Calculated properties

With r2SCAN meta-GGA, we obtain for AuPdFe [#107] a mean interband ε″ (800–2500 nm) of 37.

With r2SCAN meta-GGA, we obtain for SrMgGaSn2 [I-4m2] a mean interband ε″ (800–2500 nm) of 20.

With r2SCAN meta-GGA, we obtain for Pt4La2P3 [#119] a mean interband ε″ (800–2500 nm) of 18.

With r2SCAN meta-GGA, we obtain for AlGe [#44] a mean interband ε″ (800–2500 nm) of 3.5.